Computed values

HSE06 predicts that a neutral P vacancy (6-fold site) in La2Ni4P3 in I-4m2 (36-atom cell) has an average DOS within approximately ±0.4 eV of the Fermi level of 0.278 states/eV per atom.